tetragonal Ba2CaLaSb2 [P-4m2], lattice fixed to that of Ba2CaScSb2 | r2SCAN+SOC (remark: doubtful: the average over energy may be far from the value at the Fermi level itself, and can even change the other way) | DOS within ~0.2 eV of E_F 1.349 states/eV per atom
tetragonal Sr2ScO4 [I4/mmm] | LAK (remark: doubtful: the average over energy may be far from the value at the Fermi level itself, and can even change the other way) | DOS within ~0.2 eV of E_F 1.250 states/eV per atom
In5Zn [Cmmm] | BEEF-vdW | DOS within ~0.2 eV of E_F 0.495 states/eV per atom
rhombohedral Sc2AsTe [R3m] | PBEsol | DOS within ~0.2 eV of E_F 0.546 states/eV per atom | mean magnitude of the group velocity on the Fermi surface 3.398 10⁵ m/s | polarization-averaged intraband plasma energy 2.953 eV | Drude ħω_p (ab-plane component) 3.463 eV | c-axis Drude plasma frequency 1.474 eV | directionally averaged resistivity–mean free path product 21.15 10⁻¹⁶ Ω m²
tetragonal Ca2CuAuO4 [P4/mmm] | PBEsol | DOS within ~0.2 eV of E_F 0.684 states/eV per atom | isotropic shear modulus μ (Hill approximation) 19.37 GPa | Young's modulus (Voigt–Reuss–Hill average) 54.51 GPa | stiffness matrix element C11 210.8 GPa | stiffness matrix element C12 32.90 GPa | stiffness matrix element C13 61.03 GPa
anti-CdI2-type dititanium oxide [P-3m1], sheared by +4.5% between the [11-20] and [1-100] axes | HSE12s | DOS within ~0.2 eV of E_F 0.260 states/eV per atom | mean magnitude of the group velocity on the Fermi surface 5.046 10⁵ m/s | strain energy 10.41 meV per atom | τ 6.374 GPa
tetragonal BaPtSi3 [I4mm] | LAK | DOS within ~0.2 eV of E_F 0.340 states/eV per atom
orthorhombic In3SbS2 [Immm], at a pressure of 0.5 GPa | WC | DOS within ~0.2 eV of E_F 0.294 states/eV per atom
PdGeTe [F-43m] | r2SCAN-L | DOS within ~0.2 eV of E_F 0.180 states/eV per atom | mean magnitude of the group velocity on the Fermi surface 5.182 10⁵ m/s
tetragonal WCuNi2 [I-4m2] | r2SCAN+rVV10 | DOS within ~0.2 eV of E_F 0.842 states/eV per atom | mean magnitude of the group velocity on the Fermi surface 2.328 10⁵ m/s
tetragonal YV2Ga2 [I4/mmm], at a pressure of 20 GPa | WC | DOS within ~0.2 eV of E_F 0.912 states/eV per atom
cubic IrPdSi [F-43m] | LDA+SOC | DOS within ~0.2 eV of E_F 0.367 states/eV per atom
cubic ScZrRuFe [F-43m], -2.25% equibiaxial strain in (001) | LAK | DOS within ~0.2 eV of E_F 0.437 states/eV per atom | mean magnitude of the group velocity on the Fermi surface 6.166 10⁵ m/s
tetragonal LaRu2In2B [P4/mmm] | SCAN | DOS within ~0.2 eV of E_F 0.304 states/eV per atom
ZrIrZnIn [F-43m], +2% uniaxial strain along [110] | PBEsol | DOS within ~0.2 eV of E_F 0.208 states/eV per atom | mean magnitude of the group velocity on the Fermi surface 2.541 10⁵ m/s | strain energy 0.790 meV per atom | axial stress under uniaxial loading (tensile positive) 1.050 GPa
hexagonal HfZr2B6 [P6/mmm] | MS2 | DOS within ~0.2 eV of E_F 0.095 states/eV per atom